With PBE+D3(BJ), we obtain for a sheet of InGaO2 (two layers, turned 180°, O over In) (remark: doubtful) a density of states within about 0.2 eV of the Fermi energy of 0.109 states/eV per atom.